DFT results

We ran r2SCAN on RbGeB3O7 (space group Pna21) and found that its formation energy from the elements is -2.40 eV/atom. When defect chalcopyrite HgGa2Se4 is calculated with at 0 K, r²SCAN, the largest component of the clamped Pockels tensor is 6.73 pm/V, the maximum clamped n³r/ε (ε along the applied field) is 11.02 pm/V and the constant-strain EO figure of merit n³r in the most favorable direction is 138.5 pm/V. When the scandium rhodium germanide Sc2Rh3Ge5 (space group #15) is calculated with r2SCAN, the net magnetic moment μ is 0.00 μ_B/atom. When the hafnium vanadium oxide HfV2O6 (space group #12) is calculated with r²SCAN+U, the minimum optical phonon frequency at q = 0 is 97 cm-1. We ran HSE06 on MgSb4Se7 (space group #12) and found that its computed smallest valence-to-conduction band separation at the same k-point is 0.73 eV. Experimentally, YCuOSe (P4/nmm) has an optical gap of 2.58 eV (polycrystal, bulk sample) and an optical gap of 2.58 eV (tetragonal, powder, direct, diffuse reflection). When YCuOSe (space group P4/nmm) is calculated with HSE06, the computed smallest valence-to-conduction band separation at the same k-point is 2.40 eV, the computed SOC-corrected band gap is 2.31 eV, the ρ is 6.23 g/cc and the decomposition energy ΔE_d (compound minus competing phases) is -24 meV per atom. We ran G0W0@r²SCAN on the Ag-Zn-Al compound Ag2ZnAl (space group #25) and found that its excited-electron lifetime at 2 eV from one-shot GW is 14.8 fs, its hot-electron inelastic mean free path at 2 eV calculated with G0W0 is 17.7 nm, its hot-electron inelastic mean free path at 5 eV calculated with G0W0 is 4.58 nm, its G0W0 hole lifetime at 2 eV is 11.8 fs and its hot-hole inelastic mean free path λ_h at 2 eV from one-shot GW is 13.2 nm. We ran r²SCAN+rVV10 on the (210) Cd2Zn2TeSe3 surface (space group #5) and found that its surface energy γ is 0.47 J m⁻². We ran r2SCAN on the lutetium protactinium oxide LuPaO4 (space group #123) and found that its lattice thermal conductivity along the most conductive direction at room temperature (BTE, r2SCAN) is 10.92 W/(m·K). We ran phonons alone in r²SCAN, at 300 K on Laves phase Mg2Cu3Si and found that its electron mean free path λ at room temperature (r2SCAN, with any SOC correction) is 21.8 nm and its resistivity due to phonon scattering at room temperature, calculated with the r2SCAN functional and any correction for spin-orbit interaction is 7.09 micro-ohm cm. When MgCdTe2 (space group P-4m2) is calculated with HSE06, the lattice contribution to the thermal conductivity at room temperature, maximum over all directions (Boltzmann transport, HSE06) is 6.68 W/(m·K). When In2TeO6 (space group #150) is calculated with r²SCAN+rVV10, the ρ is 6.83 g/cc, the decomposition energy ΔE_d (compound minus competing phases) is -93 meV per atom and the atomisation energy per atom is 4.40 eV/atom.